reactant complex of the gas-phase abstraction Pt(CH3)3Cp + H → Pt(CH2)(CH3)2Cp + H2, S = 1/2 by r²SCAN-D4//ωB97X-D3(BJ) (remark: not checked against measurements) → ΔH(298 K) relative to separated reactants -0.4 kJ mol⁻¹
free-standing ZrO2 slab (parent phase: antipolar orthorhombic Pbca, orientation: (100), cation layers: 6), nitrogen incorporated at both surfaces, 1 × (2 N replacing 3 O) per side in each 27 Å² surface cell, axes of the 10.1 × 5.3 × 5.1 Å cell by r²SCAN+rVV10 (remark: not checked against measurements; the k-mesh can miss a band edge) → E_vac − E_CBM(bulk) averaged over both faces 1.77 eV
reactant complex of the gas-phase protolysis WH2Cp2 + CH3OH → WH(CH3O)Cp2 + H2, spin multiplicity 1 by ωB97X-D3(BJ) → entropy relative to the separated reactants at 298 K and 1 bar -129.5 J/(mol K), sum of Hirshfeld charges on the atoms of the first reactant 0.08 e
rutile TiO2 with 2 Er for Ti and 1 O vacancy in 8 formula units, lowest arrangement found, stress-free, space group Imm2 by r²SCAN+rVV10 (remark: not checked against measurements; 4f levels left out) → O contribution to the valence band maximum 0.98, Ti character of the CBM 0.93, O character of the CBM 0.06
Zr5Sb3Se [P6_3/mcm, #193], r2SCAN lattice parameters and atomic positions by PBEsol + Boltzmann transport with a constant mean free path (remark: the same calculation in r2SCAN missed its lab check) → Hall carrier density at 295 K from the absolute value of the average Hall coefficient 2.04 ×10²² cm⁻³, Hall mobility at 295 K normalized to a 1 nm mean free path 1.58 cm² V⁻¹ s⁻¹
N(CH3)3 adsorbate on the Al/Rh-terminated RhAl(110) facet by detailed balance with unit sticking on r²SCAN+rVV10//rev-vdW-DF2 (remark: the same calculation in rev-vdW-DF2 missed its lab check on binding energies) → log10 k_des(200 °C) in s⁻¹ 5.6, log10 k_des(300 °C) in s⁻¹ 7.5, log10 k_des(400 °C) in s⁻¹ 8.8
Al(CH3)3Br(ads) → Al(CH3)3(ads) + Br(ads) on Al-terminated γ-TiAl(110) by RPBE//rev-vdW-DF2 (remark: only an estimate, as no saddle converged) → forward barrier E_a,fwd, referenced to the adsorbed reactant 0.39 eV
boron–indium neutral-atom pair in isolation, lowest state found, impact parameter b = 0, vs. E_cm by scalar-relativistic CCSD(T) (remark: not checked against measurements) → closest-approach distance at 1 eV 1.693 Å, closest-approach distance at 3 eV 1.573 Å, closest-approach distance at 10 eV 1.353 Å, closest-approach distance at 30 eV 1.096 Å, closest-approach distance at 100 eV 0.821 Å, closest-approach distance at 300 eV 0.609 Å
m-HfO2(001) with 7.6 bridging OH nm⁻², after F substitution of 7.6 OH nm⁻², 1.05 nm² surface cell by r²SCAN+rVV10 → mean net atomic charge (Bader) of added F with 2 Hf neighbours -0.76 e, mean F-Hf bond distance for added F coordinated to 2 Hf 2.119 Å
clean Co(0001), reaction Ru(tmm)(CO)3 → C7H5O3Ru* + H* (by C-H scission; Ru(tmm)(CO)3 = tricarbonyl(trimethylenemethane)ruthenium) at a full inhibitor layer of ethanol (bound by EtOH → C2H5O* + ½ H2; 5.4 per nm²), 1.47 nm² surface unit cell, gas-phase pressure of 10 Pa by transition-state theory on rev-vdW-DF2//r²SCAN+rVV10 (remark: not checked against measurements; an unconfirmed saddle; the inhibitors move aside, over an unknown barrier; with estimated vibrations) → Arrhenius activation energy at 250 °C, relative to the adsorbed state 1.37 eV, log10 of the rate constant from the adsorbed state in s⁻¹ at 250 °C -1.0, decadic logarithm of the reverse reaction rate constant, k in s⁻¹, at 250 °C 11.3, log10 of the reaction probability at 250 °C -16.8
reaction IrO2Br(g) → IrOBr(g) + O(g) by r²SCAN-D4//ωB97X-D3(BJ) (remark: not checked against measurements) → energy required to break the bond at T = 0 K 5.34 eV
CC(O)O on Ir(211) by rev-vdW-DF2 (remark: this method missed its lab check) → E_form (ref. CH4(g), H2O(g), H2(g)) 2.66 eV
Mo [Im-3m, #229], substitutional Pd solute on the Mo site at a coherent (112) twin boundary by RPBE on r²SCAN geometries (remark: not checked against measurements) → ΔE_seg (site adjacent to the fault plane, nearest position, negative = segregation favored) -0.423 eV, E_seg at the most stable site near the fault, negative for binding -0.502 eV
non-crystalline Ga2O3, O atom (bonded to 3 Ga; 3.97 Å from the defect) at an O vacancy holding one H (charge +1; as H on metal; the missing O was bonded to 4 Ga; nearest metals Ga at 1.8 Å, Ga at 2.1 Å, Ga at 2.2 Å, Ga at 2.3 Å and Ga at 3.4 Å) by r2SCAN (remark: such values missed their lab check; a learned potential made the glass) → electric quadrupole coupling constant C_Q of the O-17 nucleus 5.39 MHz, asymmetry parameter η of the electric field gradient tensor 0.48
α-Al2O3(0001) (hydroxylated, 15.3 μ-OH/nm²), ordered monolayer of the aminosilane C16H21NSi (O-H* + R-SiMe2(NMe2) → O-SiMe2R* + HNMe2, R = biphenyl-4-yl) by r²SCAN+rVV10 on rev-vdW-DF2 geometries (remark: not checked against measurements; a small difference, which magnifies errors; at one density or more, includes a rearrangement of the surface) → grafting energy per additional molecule between grafting densities of 2.56 and 3.41 nm⁻² (negative = favourable) 3.6 eV
Co at the (11-21)[1-100] symmetric tilt grain boundary of hcp Ru, one impurity atom per 0.84 nm² by PBEsol (remark: the same calculation in r2SCAN missed its lab check) → minimum segregation energy over all sites, relative to a substitutional site in bulk Ru (negative if bound) -0.24 eV
gas-phase dissociative ionization e⁻ + MoCl(PMe3)2 → MoCl(PMe3) + PMe3⁺ + 2 e⁻ by ωB97M-V//ωB97X-D3(BJ) (remark: not checked against measurements) → thermochemical threshold at 0 K 8.72 eV
C at the coincidence interface between Cu(111) and bcc Ta(110), one solute atom per 0.78 nm², with Ta strained 3.1% and -2.7% to fit a 14:10 surface-cell match at 10.2° rotation by PBEsol (remark: the same calculation in r2SCAN missed its lab check; an idealized interface, with no sites tried inside the Ta; the conductor would break within itself first) → effect of solute on work of separation, per solute atom, Rice-Wang (positive = cohesion-enhancing, negative = embrittling), Cu-side fracture surface carrying the solute 2.95 eV
GaSb(110) surface [F-43m, #216], bulk cleaved between layers separated by 2.17 Å, 19.5 Å slab with Ga and Sb in each outermost layer, after relaxation in the 1×1 cell, Ga lying 2.34 Å inward of the outermost atom by r2SCAN → out-of-plane displacement Δz from the bulk site (positive outward) 0.09 Å, lateral displacement relative to the bulk-terminated position 0.03 Å, net Bader charge 0.34 e, closest Ga-Sb contact 2.665 Å
adsorbed GeH4 on clean MgO(100), molecular adsorbate, areal density 0.71 nm⁻² by r²SCAN+rVV10 (remark: not checked against measurements) → adsorption energy, defined as E(adsorbate/surface) − E(surface) − E(free adsorbate) -0.30 eV
Ni in place of Al at the NiAl(110) / 3C-SiC(111) (Si-terminated) coincidence interface, SiC strained 1.4% and -0.6% to fit a 10:14 surface-cell match at 10.9°, antisite density one per 1.16 nm² by r2SCAN (remark: not checked against measurements; an idealized interface, with no sites tried inside the SiC; includes a transfer of charge that parted faces wouldn't have) → free-surface segregation energy from a substitutional site in bulk NiAl (negative if bound) (antisite atom on the SiC fracture surface) 1.65 eV
the gas-phase dissociative ionization e⁻ + W(NMe2) → W⁺ + NMe2 + 2 e⁻ by CCSD(T)//ωB97X-D3(BJ) (remark: not checked against measurements) → thermochemical threshold at 0 K 11.21 eV
aq. HO2⁻ oxidation of GeH2(SiH3)-SiH3 (Ge-Si bond, cluster model for SiGe), stepwise oxidation, etchant concentration 1 mol/L, no extra explicit H2O by PBE0-D3(BJ)/SMD//B3LYP-D4 (remark: this method missed its lab check; with so few waters the separated reactants lie too high, so the etchant seems too reactive) → ΔG(separated reactants → reactant complex) at 25 °C 25.2 kJ mol⁻¹, ΔG‡(TS1) vs. separated reactants (Si–O formation, 25 °C) 30.2 kJ mol⁻¹, relative Gibbs energy of the intermediate (bond unbroken, 25 °C, separated reactants = 0) -21.6 kJ mol⁻¹, Gibbs energy of the second transition state relative to the separated reactants (Ge-O forms, Ge-Si breaks and O-O breaks, 25 °C) 0.3 kJ/mol, free energy of the product complex with respect to the isolated reactants at 25 °C -412.2 kJ mol⁻¹
Hf2Ga [I4/mcm, #140], r2SCAN lattice parameters and atomic positions by HSE06 + Boltzmann transport with a constant mean free path (remark: not checked against measurements) → transverse ordinary magnetoresistance Δρ/ρ_0 (three-axis mean, B × mean free path = 100 T·nm) 1.7 %, transverse ordinary magnetoresistance Δρ/ρ_0 (three-axis mean, B × mean free path = 1000 T·nm) 36 %, longitudinal orbital magnetoresistance Δρ/ρ at Bℓ = 100 T nm, averaged over three axes 0.94 %, longitudinal orbital magnetoresistance Δρ/ρ at Bℓ = 1000 T nm, averaged over three axes 18 %